Computed values

At the rev-vdW-DF2 level, InGa3Te2SeS [Cm, #8] shows an energy of mixing ΔE_mix (reference states: In4Te2SeS and Ga4Te2SeS, both in space group Cm) of 34.63 meV per atom.
At the rev-vdW-DF2 level, In3GaTe2SeS [Cm, #8] shows an energy of mixing ΔE_mix (reference states: In4Te2SeS and Ga4Te2SeS, both in space group Cm) of -0.809 meV per atom.